Task: estimate the vdW-DF3-opt2 result for CaSbS2F (space group P4/nmm).
Answer: formation energy per atom -1.8 eV/atom

Q: What does r2SCAN+rVV10 give for the (102) NbIrPt6B surface (space group P4/mcc, tetragonal)?
A: The surface energy σ is 1.7 J m-2.